Computed values

crystal  space group  method  remark  energy of mixing from SiO2 and TiO2 in the C2/c structure [meV/atom]
Ti<sub>2</sub>SiO<sub>6</sub>  Cc  rigid-ion Morse (force field)  doubtful  13.87
Ti<sub>5</sub>SiO<sub>12</sub>  P1  PBEsol  -  3.250